{"formula": "CdHg7Te8", "sg": "C2/m", "case": "at 2 GPa", "xc": "DFT-PBEsol", "lattice constant a [Å]": 27.55, "length of lattice vector b [Å]": 4.204, "c-axis lattice parameter [Å]": 7.300, "density [g/cm^3]": 10.01, "average nearest-neighbor distance [Å]": 2.966, "shortest Hg nearest-neighbour distance [Å]": 2.968}
{"formula": "HfIrAu", "sg": "Cmcm", "xc": "DFT (r2SCAN)", "DOS within ~0.2 eV of E_F [states/eV per atom]": 0.461, "G_Hill [GPa]": 61.87, "polycrystalline Young's modulus (Hill) [GPa]": 168.0, "VRH Poisson's ratio": 0.358, "aggregate compressional wave velocity V_P [km/s]": 3.964, "polycrystalline transverse sound velocity [km/s]": 1.865}
{"formula": "PbAl2ZrO6", "sg": "R32", "xc": "DFT (r2SCAN)", "electron band mass [m₀]": 1.31}
{"formula": "orthorhombic NaAlSTe", "sg": "I2₁2₁2₁, No. 24", "xc": "hybrid DFT (HSE06)", "remark": "doubtful", "directionally averaged hole effective mass (harmonic mean) [m₀]": 1.104}
{"formula": "Ni7Ag", "sg": "Fm-3m", "case": "on the lattice of Cu7Ag", "xc": "DFT (r2SCAN)", "total magnetic moment per atom [μB/atom]": 0.64}
{"formula": "rhombohedral InGa₄Al₂Sb₇", "sg": "R3m, No. 160", "xc": "hybrid DFT (HSE06)", "theoretical electronic band gap [eV]": 0.62}
{"formula": "MgBi2O6", "sg": "C2/m", "xc": "MACE-MPA-0 (machine-learned potential)", "E_f [eV/atom]": -1.29}
{"formula": "trigonal Cd₂Al₂S₂Se₃", "sg": "P3̄m1, No. 164", "case": "on the lattice of Mg2Al2S2Se3", "xc": "DFT (LDA)", "theoretical electronic band gap [eV]": 0.55}